Computed values

intermetallic NbNi5Ga4 [P63/mmc] by a learned potential, Reuss's bound at 300 K, on a structure that the potential relaxed and DFT didn't => bulk modulus in the Reuss approximation at 300 K computed with a machine-learned force field 162.3 GPa
SrTcB4 (strontium technetium boride) [Pbam] by a learned potential, Reuss's bound at 300 K, on a structure that the potential relaxed and DFT didn't => bulk modulus in the Reuss approximation at 300 K computed with a machine-learned force field 174.4 GPa